Formula; Space group; Case; Theory; Remark; Result; experiment
GdFe4Al8; I4/mmm; -1.6% biaxial strain in the (001) plane; r2SCAN meta-GGA; -; magnetic moment per atom 1.0 μ_B/atom; -
rock-salt LaAs; Fm-3m; -0.5% uniaxial strain along [111]; PET-OMAD-S (machine-learned potential); without LO-TO splitting; highest optical phonon frequency at Γ 112 cm-1; -
ordered Ge₀.₅Si₀.₅O₂; C2; -0.5% [001] uniaxial strain; DFT (PBEsol); -; "unit-cell edge length a 8.936 angstrom; lattice parameter b 5.056 angstrom; cell parameter along the c axis 8.382 angstrom; mass density 2.889 g/cm3; average nearest-neighbor distance 1.674 angstrom; shortest Si–neighbor distance in the first coordination shell 1.618 angstrom"; -
cubic ZrO2; Fm-3m; -; DFT (PBEsol); doubtful: it includes the strain energy of another functional's geometry; enthalpy of formation -3.5 eV atom⁻¹; ZrO2 (phase not stated): formation enthalpy -1080 kJ/mol (298 K)